First-principles data

rev-vdW-DF2//r2SCAN+rVV10 run on NMe3 adsorbed on hydroxylated α-Al2O3(0001), with 15.3 bridging OH per nm², adsorbed without dissociation, 0.73/nm² (remark: not checked against measurements) finished: energy of adsorption, negative when adsorption is favorable = -0.61 eV